{"formula": "niobium sulfide (Nb3S4)", "sg": "P63/m, No. 176", "case": "O-for-S substitution (6-fold site), 1/16 substitution", "xc": "MS-B86bl", "DOS near E_F (about ±0.4 eV) [states/eV per atom]": 0.426}
{"formula": "Mg-Cu-In compound MgCu8In3", "sg": "P3m1, No. 156", "case": "Si-for-In substitution (next to 12 Cu, 3 In and 1 Mg), 1/9 substitution", "xc": "r2SCAN", "DOS near E_F (about ±0.4 eV) [states/eV per atom]": 0.224}
{"formula": "ordered Mg0.5Zn0.5TiPd2", "sg": "R-3m, No. 166", "xc": "HISS", "DOS near E_F (about ±0.4 eV) [states/eV per atom]": 0.562}
{"formula": "Zr-Zn-In-Al compound ZrZnInAl", "sg": "Pmmm, No. 47", "case": "neutral In vacancy defect, cell size N_atoms = 32", "xc": "LDA", "DOS near E_F (about ±0.4 eV) [states/eV per atom]": 0.312}
{"formula": "Ti5P3", "sg": "P63/mcm", "case": "neutral Ti vacancy (8-fold site), 32-atom cell", "xc": "r2SCAN+D3(BJ)-ATM", "DOS near E_F (about ±0.4 eV) [states/eV per atom]": 0.789}
{"formula": "Sm-Y-Rh compound Sm3YRh4", "sg": "Im-3m, No. 229", "xc": "LDA", "DOS near E_F (about ±0.4 eV) [states/eV per atom]": 3.399, "spin polarisation near the Fermi level [%]": 85.08, "largest atomic spin magnetic moment [μB]": 5.425}
{"formula": "Y-Rh-Pt compound YRhPt", "sg": "Imma, No. 74", "xc": "HISS", "DOS near E_F (about ±0.4 eV) [states/eV per atom]": 0.591}
{"formula": "Ca-Co-In compound CaCo4In6", "sg": "I-42m, No. 121", "xc": "HISS", "DOS near E_F (about ±0.4 eV) [states/eV per atom]": 0.275, "spin polarisation near the Fermi level [%]": -26.90, "largest atomic spin magnetic moment [μB]": 1.800}
{"formula": "ordered Ta0.5Nb0.5WS4", "sg": "P3m1, No. 156", "case": "neutral interstitial Li, cell size N_atoms = 36", "xc": "r2SCAN", "DOS near E_F (about ±0.4 eV) [states/eV per atom]": 0.425}
{"formula": "Ti5Si3N", "sg": "P63/mcm, No. 193", "case": "neutral interstitial O, cell size N_atoms = 36", "xc": "HSE06", "DOS near E_F (about ±0.4 eV) [states/eV per atom]": 0.335}
{"formula": "Mg-La-Pd-Au compound Mg4La2PdAu", "sg": "Amm2, No. 38", "case": "Ni-for-Au substitution, 1/4 substitution", "xc": "r2SCAN", "DOS near E_F (about ±0.4 eV) [states/eV per atom]": 0.563}
{"formula": "ScHfZrTi5", "sg": "Amm2", "xc": "r2SCAN", "DOS near E_F (about ±0.4 eV) [states/eV per atom]": 0.995, "energy relative to the composition-weighted average of ScHfZr6 and ScHfTi6 in their Amm2 forms [meV atom⁻¹]": 4.507}